RbLiH2Br2Cl2 (P1) by vdW-DF-C09 (remark: doubtful: it includes the strain energy of another functional's geometry) → total energy with respect to the C2 configuration with 67% unlike-atom pairs 5.170 meV atom⁻¹
monoclinic ordered MgSi0.5Ge0.5PAs (C2, no. 5), C2 order with 50% unlike pairs by r2SCAN → total energy with respect to the C2 configuration with 67% unlike-atom pairs 0.888 meV atom⁻¹
ZnHgAs2P2 (C2), C2 order with 83% unlike pairs by SCAN+rVV10 (remark: doubtful: it includes the strain energy of another functional's geometry) → total energy with respect to the C2 configuration with 67% unlike-atom pairs 17.59 meV atom⁻¹